Relaxed structures from a DFT study of a free-standing (100) film of 6 cation layers cut from monoclinic (P21/c) Hf0.5Zr0.5O2; Hf and Zr in alternate planes, with 4 H2O taken up on each face per 27 Å² cell

They can include metastable forms, forms that only their symmetry keeps from distorting, and reference structures, such as a clean host or a free molecule. Many lattices were held, and may come from another functional. Learned potentials proposed many of the starting structures, and made any amorphous part.

A film (16 H, 6 Hf, 32 O and 6 Zr atoms), relaxed in r2SCAN+rVV10:
60
Lattice="5.2088 0 0 0 5.2685 0 0 0 34.3" pbc="T T F"
H 1.295 1.735 7.026
H 1.239 4.368 7.02
O 1.315 0.825 7.381
O 1.227 3.458 7.375
H 2.169 0.768 7.871
H 0.388 3.403 7.896
H 3.972 2.398 8.919
H 3.817 5.001 8.894
H 1.89 3.572 9.05
H 0.671 0.944 9.067
O 3.305 0.524 9.151
O 4.499 3.172 9.188
O 0.736 1.024 10.046
O 1.847 3.647 10.03
Zr 2.444 0.247 10.971
Hf 0.181 2.877 10.99
O 3.874 1.575 11.86
O 3.962 4.188 11.857
O 1.362 1.642 12.356
O 1.269 4.256 12.355
Zr 5.017 0.316 13.238
Hf 2.814 2.953 13.234
O 3.408 4.749 14.243
O 4.389 2.123 14.266
O 0.804 0.258 15.023
O 1.781 2.886 14.994
Hf 0.219 2.061 16.028
Zr 2.403 4.696 16.024
O 3.874 0.735 16.89
O 3.964 3.348 16.885
O 1.359 0.845 17.418
O 1.27 3.457 17.413
Hf 2.823 2.131 18.276
Zr 5.007 4.765 18.279
O 4.385 1.305 19.31
O 3.409 3.932 19.282
O 1.783 2.068 20.036
O 0.803 4.709 20.061
Hf 0.21 1.237 21.07
Zr 2.412 3.873 21.066
O 3.966 2.547 21.947
O 3.872 5.201 21.949
O 1.27 2.612 22.445
O 1.357 5.268 22.447
Hf 2.786 1.309 23.315
Zr 5.047 3.939 23.334
O 4.45 0.536 24.276
O 3.342 3.158 24.26
O 1.894 1.007 25.114
H 3.282 3.23 25.241
O 0.7 3.654 25.152
H 4.489 0.603 25.257
H 1.367 1.78 25.385
H 1.214 4.443 25.411
H 2.985 0.756 26.41
H 4.78 3.391 26.435
O 3.824 0.695 26.929
O 3.927 3.328 26.925
H 3.906 2.416 27.276
H 3.836 5.052 27.28
